{"compound": "alpha-ThSi2-type lanthanum digermanide", "space_group": "I41/amd, no. 141", "method": "GAM", "DOS near EF (about ±0.4 eV) [states/eV per atom]": 0.658}
{"compound": "NaLi7O8", "space_group": "Imm2", "method": "PBEsol", "enthalpy of formation [eV/atom]": -1.38}
{"compound": "strontium oxyorthosilicate", "space_group": "P4/ncc, no. 130", "system": "Si-site Sb (Sb_Si), 1/4 substitution", "method": "PBEsol", "total magnetization of the cell [μ_B]": 1, "highest spin magnetic moment among all atomic sites [μ_B]": 0.230}
{"compound": "SrCrF6", "space_group": "R-3m", "system": "(11-20) surface, 3.6 Å film", "method": "r²SCAN", "highest spin magnetic moment among all atomic sites [μ_B]": 1.944}
{"compound": "trilead tetraoxide", "space_group": "Pbam, no. 55", "system": "Pb-site Fe (Fe_Pb) (site 2 of 2), 1/12 substitution", "method": "PBEsol+DMFT", "largest persistent d-electron local moment in the paramagnet [μ_B]": 3.820, "largest equal-time local magnetic moment of any d shell [μ_B]": 3.852}
{"compound": "intermetallic Mg3Tl4Al2", "space_group": "C2/m, no. 12", "method": "MACE-MPA-0 (machine-learned potential)", "highest zone-center phonon frequency of the computed cell [1/cm]": 191.7}
{"compound": "BaNiGa3", "space_group": "I4mm", "system": "(100) surface, 8.8 Å film", "method": "r²SCAN+rVV10", "remark": "doubtful", "DOS near EF (about ±0.2 eV) [states/eV per atom]": 0.578}
{"compound": "intermetallic Sc5Ga2Sn", "space_group": "Fmmm, no. 69", "system": "neutral Sn monovacancy (V_Sn), 32-atom supercell, referenced to the pure elements", "method": "r²SCAN", "formation enthalpy [eV]": 3.86}
{"compound": "intermetallic Mg2Pd", "space_group": "I4/mcm, no. 140", "system": "(101) facet, 8.4 Å thick film", "method": "r²SCAN", "calculated energy gap [eV]": 0.00}
{"compound": "Cd4Hg2SeSTe4", "space_group": "C222", "method": "LDA", "Hill shear modulus [GPa]": 13.57, "Hill-averaged Young's modulus [GPa]": 37.55, "highest zone-center phonon frequency of the computed cell [1/cm]": 266.4, "Poisson's ratio (Hill)": 0.383, "polycrystalline longitudinal sound velocity [km/s]": 3.289, "vt (polycrystal) [km/s]": 1.431}
{"compound": "ordered MgHf0.75Zr0.25RhGa", "space_group": "P-43m, no. 215", "method": "r²SCAN", "optical constant n at 193 nm": 1.336, "imaginary refractive index (193 nm)": 2.281}
{"compound": "SrCa2Te3 (strontium calcium telluride)", "space_group": "Immm, no. 71", "system": "(010) facet, 16.1 Å thick film", "method": "r²SCAN", "ionization potential [eV]": 4.79}
{"compound": "intermetallic ScTaRuIr", "space_group": "F-43m, no. 216", "system": "neutral Ta monovacancy (V_Ta), 32-atom supercell", "method": "LDA", "DOS near EF (about ±0.4 eV) [states/eV per atom]": 0.666}
{"compound": "BaGa3Si (barium gallium silicide)", "space_group": "I4mm, no. 107", "system": "neutral Ga monovacancy (V_Ga) (5-fold site), 45-atom supercell", "method": "r²SCAN", "DOS near EF (about ±0.4 eV) [states/eV per atom]": 0.259}
{"compound": "ordered PbSnSTe0.25Se0.75", "space_group": "Cm, no. 8", "method": "LDA", "remark": "doubtful: it includes the strain energy of another functional's geometry", "ΔH_mix relative to PbSnSSe (R-3m) and PbSnSTe (R-3m) [meV atom⁻¹]": 14.62}
{"compound": "thallium manganese trichloride", "space_group": "Pnma, no. 62", "system": "(010) facet, 5.6 Å thick film", "method": "HSE06", "magnetization M [μB per atom]": 1.00}
{"compound": "strontium monoxide", "space_group": "P63/mmc, no. 194", "system": "(10-11) facet, 9.0 Å thick film", "method": "rMS-RPBEl", "electron affinity (EA) [eV]": 2.03, "expt.": "SrO (Fm-3m): electron affinity = 1 eV"}
{"compound": "intermetallic Cu3Sn", "space_group": "P63/mmc, no. 194", "system": "Sn-site W (W_Sn), 16.7% W-doped", "method": "r²SCAN+SOC", "DOS near EF (about ±0.4 eV) [states/eV per atom]": 0.340}
{"compound": "Sr2SbBr", "space_group": "I41/amd, no. 141", "method": "LDA", "remark": "without LO-TO splitting", "ω_max(Γ) [1/cm]": 155}
{"compound": "Sr2Pd", "space_group": "Pnma", "system": "(001) surface, 19.3 Å film", "method": "r²SCAN", "E_vac − EF [eV]": 2.52}
{"compound": "PtSnSSe3", "space_group": "P3m1, no. 156", "method": "rev-vdW-DF2", "DOS near EF (about ±0.4 eV) [states/eV per atom]": 0.156}
{"compound": "K2YScTe4", "space_group": "P2/m", "method": "r²SCAN0", "calculated maximum gap around the Fermi energy [eV]": 2.729, "calculated E_LUMO − E_HOMO [eV]": 2.729}
{"compound": "SnPtO4 (tin platinum oxide)", "space_group": "P2/m, no. 10", "system": "neutral Sn-on-Pt antisite (Sn_Pt), 24-atom supercell, referenced to the pure elements", "method": "LDA", "remark": "doubtful: it includes the strain energy of another functional's geometry", "formation enthalpy [eV]": -3.78}
{"compound": "intermetallic Mn2FeSn", "space_group": "F-43m, no. 216", "system": "(110) facet, 4.2 Å thick film", "method": "PBEsol", "calculated energy gap [eV]": 0.00}